Simulation summary

SbTe (space group #164) by r2SCAN+rVV10 → volumetric mass density 6.39 g/cm^3, energy above the convex hull of competing phases 2 meV atom⁻¹, energy of cohesion 2.76 eV atom⁻¹, electronic density of states at the Fermi level N(E_F) 0.02 per eV per atom
Ba2MgSi (space group #129) by DFT-PBE → volumetric mass density 3.69 g/cm^3, energy above the convex hull of competing phases 40 meV atom⁻¹, energy of cohesion 2.72 eV atom⁻¹, electronic density of states at the Fermi level N(E_F) 0.45 per eV per atom
CsSbI4 (space group #63) by DFT-r2SCAN → volumetric mass density 4.18 g/cm^3, energy above the convex hull of competing phases 44 meV atom⁻¹, energy of cohesion 2.23 eV atom⁻¹
Cs2NaAsI6 (space group #225) by r2SCAN+rVV10 → volumetric mass density 4.50 g/cm^3, energy above the convex hull of competing phases 48 meV atom⁻¹, energy of cohesion 2.54 eV atom⁻¹